Computed values

amorphous SiO2 surface carrying 4.1 × 10¹⁴ OH/cm², band of the Si-O stretch of OH bonded to Si (the lower in wavenumber of 2 such; one mode per cell) at the reacting site before the step O-SiHCl2* + H2O → O-SiHCl(OH)* + HCl (earlier: SiHCl3 binds at O-H and loses Cl as HCl), cell area 1.5 nm²
functional: rev-vdW-DF2
remark: one small patch, and a learned potential made the glass
mean length of the stretching bonds: 1.639 Å